Computed values

Task: estimate the HSE06 on r²SCAN geometries result for an O atom (bonded to 1 In, 1 Ga and 2 Zn; to 1 In, 1 Ga and 1 Zn without the defect; 2.79 Å from the defect) at an O vacancy (charge +2; the missing O was bonded to 1 In, 1 Ga and 1 Zn; nearest metals In at 1.8 Å, Zn at 2.1 Å, Ga at 2.5 Å, Zn at 2.8 Å and Zn at 3.1 Å) in low-density amorphous InGaZnO4 (5.24 g/cm³) (remark: such values missed their lab check; a learned potential made the glass; includes a lasting rearrangement of the glass).
Answer: quadrupole coupling C_Q of ¹⁷O -2.81 MHz